Calculated properties

Q: What does DFT (PBE) give for the In_{Ta} defect in a sheet of tantalum(IV) sulfide (25% In doping) (remark: doubtful: differences from other cells or methods may come from unequal k-meshes, smearings or other settings)?
A: The work function is 5.24 eV.